Computed values

Calculations on a TaHfC₂(112̄0) slab (space group No. 166) (7.9 Å thick) with DFT (LDA) (remark: doubtful) yield an electronic DOS in a window of about ±0.2 eV centered on the Fermi energy of 0.281 states/eV per atom.

With DFT (r2SCAN), we obtain for AgTi (space group No. 129) an electronic DOS in a window of about ±0.2 eV centered on the Fermi energy of 0.368 states/eV per atom.

With LDA (VWN), we obtain for a (110) thin film of CdSr (about 11 Å thick, with barium in place of the outermost strontium) an electronic DOS in a window of about ±0.2 eV centered on the Fermi energy of 1.004 states/eV per atom.

With vdW-DF-C09, we obtain for a Zn₂CuNi(110) slab (space group No. 47) (4.2 Å thick) (remark: doubtful) an electronic DOS in a window of about ±0.2 eV centered on the Fermi energy of 0.550 states/eV per atom.

Calculations on a Ni₄LuP₂(001) slab (space group No. 136) (5.3 Å thick) with DFT (PBEsol) yield an electronic DOS in a window of about ±0.2 eV centered on the Fermi energy of 0.959 states/eV per atom.

With DFT (PBE), we obtain for a sheet of ZrTiS2Se2 (space group Pm) (2 layers) (remark: doubtful) an electronic DOS in a window of about ±0.2 eV centered on the Fermi energy of 0.122 states/eV per atom.

With DFT (PBEsol), we obtain for a Ni₄Co₂Fe(112̄0) slab (space group No. 166) (4.9 Å thick) an electronic DOS in a window of about ±0.2 eV centered on the Fermi energy of 1.290 states/eV per atom, a spin polarisation near the Fermi level of -73.48 % and a maximum site-projected spin moment of 2.915 Bohr magnetons.

Calculations on PtCrTe₄ (space group No. 164) with DFT (PBE) yield an electronic DOS in a window of about ±0.2 eV centered on the Fermi energy of 0.293 states/eV per atom, a spin polarisation near the Fermi level of 14.81 % and a maximum site-projected spin moment of 3.191 Bohr magnetons.

Calculations on the (11-20) surface of W2CO (space group P3m1) (5.9 Å film) with DFT (r2SCAN) yield an electronic DOS in a window of about ±0.2 eV centered on the Fermi energy of 0.370 states/eV per atom.

With RPBE, we obtain for the (11-20) surface of TiMoC (space group P3m1) (7.5 Å film) an electronic DOS in a window of about ±0.2 eV centered on the Fermi energy of 0.786 states/eV per atom.

With AM05, we obtain for a MgZn2-type Mg₂Ba(101̄0) slab (16.8 Å thick) an electronic DOS in a window of about ±0.2 eV centered on the Fermi energy of 0.803 states/eV per atom.

Calculations on a (110) thin film of TiSi (titanium monosilicide) (about 7 Å thick, with germanium in place of the outermost silicon) with DFT (PBE) yield an electronic DOS in a window of about ±0.2 eV centered on the Fermi energy of 0.865 states/eV per atom.